Calculated properties

## disilicon dinitride oxide (Si₂N₂O) (Cmc2₁, no. 36), N antisite on the O site paired with a H interstitial, charge +1, spin 1/2, about Cs symmetry, nucleus: Si with 4 N at 1.70 to 1.78 Å, 1.78 Å from the atom with the most spin, mean of 2 alike
DD-PBE0 on HSE06 geometries results
remark: the isotropic part lacks core polarization
isotropic ²⁹Si hyperfine coupling a: 29.8 MHz
axial ²⁹Si hyperfine coupling b (A∥ = a + 2b): -0.53 MHz

## aluminium nitride (AlN) (P6₃mc, no. 186), wurtzite structure, in shear on (10-10) along [-12-10], other stresses relaxed
r2SCAN meta-GGA results
strain normal to the plane (at 21% shear strain): 2.9 %
strain normal to the plane (at 22.8% shear strain): 3.2 %
strain normal to the plane (at 24.5% shear strain): 3.5 %
strain normal to the plane (at 26.2% shear strain): 3.7 %
strain normal to the plane (at 28% shear strain): 3.9 %